{"compound": "CNNbV", "space_group": "R3m, No. 160", "method": "DFT-r2SCAN", "compression modulus [GPa]": 300}
{"compound": "Ga5Ni8Zr3", "space_group": "Pm-3m, No. 221", "method": "DFT-PBE", "compression modulus [GPa]": 151}
{"compound": "CsF6LaPb", "space_group": "P3, No. 143", "method": "r²SCAN+rVV10", "compression modulus [GPa]": 60}
{"compound": "Gd2CuAuGe2", "space_group": "Pmn21", "method": "DFT-r2SCAN", "compression modulus [GPa]": 89}
{"compound": "BBe3Cr2", "space_group": "P63/mmc, No. 194", "system": "no spin", "method": "DFT-r2SCAN", "compression modulus [GPa]": 232}
{"compound": "GaMgYb", "space_group": "Pnma, No. 62", "method": "DFT-r2SCAN", "compression modulus [GPa]": 48}
{"compound": "AsBS4", "space_group": "I-4, No. 82", "method": "DFT-r2SCAN", "compression modulus [GPa]": 35}
{"compound": "Cs2PbHgCl6", "space_group": "P21/m", "method": "r²SCAN+rVV10", "compression modulus [GPa]": 20}